First-principles data

[DFT-r2SCAN] alpha-quartz SiO2, boron-on-silicon substitution (B_{Si}), net magnetization 2 μB (q = +1), 1 μB (q = 0), metastable geometry for q = +1 (remark: the same atoms are lower as another defect; one charge would lose its carrier to a band): mass-weighted displacement ΔQ between the charge states (+1/0) = 4.65 amu^½ Å, largest displacement of an atom between the charge states (+1/0) = 0.65 Å
[harmonic transition-state theory on optB88-vdW//rev-vdW-DF2] elementary step Mo(CO)4* + * → Mo(CO)3* + CO* on Mo(321) (remark: the same calculation in rev-vdW-DF2 missed its lab check on barriers): log10 of the forward rate constant in s⁻¹ (200 °C) = 6.4, log10 of the forward rate constant in s⁻¹ (300 °C) = 7.4, log10 of the forward rate constant in s⁻¹ (400 °C) = 8.1, log10 of the backward rate constant in s⁻¹ (300 °C, per site at unit coverages) = 3.5
[harmonic transition-state theory on optB88-vdW//rev-vdW-DF2] reaction Ru(PhEt)(chd)* → Ru(cyclo[C(CHCH3)CHCHCHCHCH])(chd)* + H* on Ru(0001) precovered with 3.8 NH per nm², 1.59 nm² cell, PhEt: ethylbenzene, chd: 1,3-cyclohexadiene (remark: the same calculation in rev-vdW-DF2 missed its lab check on clean surfaces' barriers; may be too fast, as any rise to the separated fragments isn't counted): log10 of the forward rate constant in s⁻¹ (200 °C) = 8.7, log10 of the forward rate constant in s⁻¹ (300 °C) = 9.4, log10 of the forward rate constant in s⁻¹ (400 °C) = 9.9
[B2GP-PLYP-D3(BJ)//ωB97X-D3(BJ)] gaseous MnCp2, name: bis(cyclopentadienyl)manganese (remark: a ground state's spin is unsure): electronic energy of the sextet relative to the doublet = -0.17 eV
[HSE06 on r2SCAN geometries] a-In-Ga-O (cation ratio In:Ga = 1:1), Ga atom (neighbours O at 1.81, 1.82 and 1.88 Å; H at 1.66 Å; nearest metal Ga at 3.01 Å; 1.66 Å from the defect) at an O vacancy holding two H (charge +2; as one H on metal and a hydroxyl; the missing O was bonded to 2 In and 1 Ga; nearest metals Ga at 1.9 Å, In at 2.3 Å, In at 2.3 Å, Ga at 3.6 Å and In at 3.7 Å) (remark: such values missed their lab check; a learned potential made the glass): quadrupole coupling C_Q of ⁷¹Ga = -16.5 MHz, field-gradient asymmetry η = 0.47
[PBEsol on HSE06 geometries] wurtzite ZnO (space group P63mc), vacancy of O next to a vacancy of Zn, charge +2, spin 1, about Cs symmetry, nucleus: Zn with 4 O at 1.90 to 2.00 Å, 4.69 Å from the atom with the most spin: quadrupole coupling eQVzz/h of ⁶⁷Zn = -12.1 MHz, net spin on the atom (in its Voronoi cell) = 0.012 electrons
[ωB97M-V/C-PCM//B3LYP-D4] the aqueous cleavage of the Si-N bond of Si(OH)3-NHSi(OH)3 (a cluster model of silicon nitride) by acid hydrolysis with H3O⁺, 3 further explicit waters, etchant at 1 mol/L, associative path (remark: this method missed its lab check): Gibbs energy of the reactant complex relative to the separated reactants (25 °C) = 15.4 kJ/mol, Gibbs energy of the first transition state relative to the separated reactants (Si-O forms, 25 °C) = 29.1 kJ/mol, Gibbs energy of the intermediate relative to the separated reactants (adduct, 25 °C) = 17.4 kJ/mol, Gibbs energy of the second transition state relative to the separated reactants (Si-N breaks and H transfer, 25 °C) = 31.3 kJ/mol, Gibbs energy of the product complex relative to the separated reactants (25 °C) = -44.2 kJ/mol
[DFT-r2SCAN] InGaZnO4 (amorphous), O atom (bonded to 2 In and 1 Ga; 3.13 Å from the defect) at interstitial H (charge -1; as a hydroxyl; nearest metals Ga at 2.4 Å, Ga at 2.6 Å, Zn at 2.9 Å, In at 2.9 Å and Zn at 3.0 Å) (remark: not checked against measurements; a learned potential made the glass; it may ionize in a larger cell; metals trap two of the electrons, and in HSE06 such forms are almost never as stable as charge +1; includes a lasting rearrangement of the glass; without the cell's charged background, about 0.2 eV higher per unit of positive charge; with the core hole its sign may differ): initial-state O 1s binding-energy shift (relative to its element's mean in the defect-free film) = -0.25 eV, initial-state O 1s binding-energy shift (relative to the same atom without the defect) = -0.26 eV